Formula  Theory  Remark  Result
ML GeS supported on PdBi2  r2SCAN+rVV10 with HSE06 band edges  this method failed a lab check: a barrier's change between two contacts, against spectra  ΦBn 0.839 eV; ΦBp 1.56 eV
P-6m2 LiPd(10-10) deposited on P41212 SiO2(100)  r2SCAN+rVV10 with HSE06 band edges  this method failed a lab check: a barrier's change between two metals on one substrate  ΦBn 3.02 eV; ΦBp 4.53 eV
I-42d CuGaS2(110) on F-43m GaP(110)  r2SCAN+rVV10  this method missed its lab check  conduction-band edge of CuGaS2 above that of GaP -0.26 eV
GaAs/Si0.03125Ge0.90625Sn0.0625 on Ge(110)  HSE06+SOC  -  valence-band edge of GaAs above that of Si0.03125Ge0.90625Sn0.0625 -0.685 eV; calculated energy gap of GaAs 1.306 eV; calculated energy gap of Si0.03125Ge0.90625Sn0.0625 0.537 eV
crystalline NbYC2 on amorphous Al2O3 with 4.5 O/nm² between them  r2SCAN with HSE06 band edges  a learned potential made the glass; doubtful  ΦBp 4.752 eV
Hf2Ga/Ge(001) interface  r2SCAN with HSE06 band edges  this method failed its lab check  ΦBn 0.44 eV; ΦBp 0.22 eV
P63/mmc WS2(0001) on P212121 BaSiO3(001)  r2SCAN+rVV10  -  work of separation 0.34 J m-2; shortest interfacial contact distance 3.11 angstrom; interface dipole 0.37 eV
P63/mcm Ti5Si3(0001) covered by P-3m1 SiTe2(0001)  r2SCAN+rVV10  -  work of separation 2.53 J m-2; shortest interfacial contact distance 2.65 angstrom; work function of SiTe2 minus that of Ti5Si3 1.94 eV
Pnma SrSnO3(010) covered by I4/mcm CuAl2(110)  r2SCAN+rVV10  -  shortest interfacial contact distance 1.72 angstrom; interface dipole 1.01 eV
Ta3Ir on amorphous SiO2  r2SCAN  a learned potential made the glass  Φm,eff 4.037 eV; vacuum WF of the gate electrode with the dielectric removed 4.135 eV
VSb2/GaAs(001) interface  r2SCAN with HSE06 band edges  this method failed its lab check  ΦBn 0.84 eV; ΦBp 0.38 eV
CoZn13 on α-Ga2O3(0001)  r2SCAN  -  interfacial energy 1.03 J m-2
Cmc21 Rb2S3(100)/Pca21 ZrO2(110) interface  r2SCAN+rVV10 with HSE06 band edges  -  valence-band edge of Rb2S3 above that of ZrO2 2.86 eV; conduction-band edge of Rb2S3 above that of ZrO2 -0.25 eV
BePd/Ga2AsP(110) interface  r2SCAN with HSE06 band edges  this method failed its lab check  ΦBn 1.03 eV; ΦBp 0.78 eV
Pm-3m VTc(110) on P42/mnm MoO2(100)  r2SCAN+rVV10  -  work of separation 3.39 J m-2; shortest interfacial contact distance 1.93 angstrom; work function of VTc minus that of MoO2 -1.58 eV
Im-3m Li(110) on R-3 CaMgC2O6(10-14)  r2SCAN+rVV10  -  shortest interfacial contact distance 1.95 angstrom; interface dipole 1.21 eV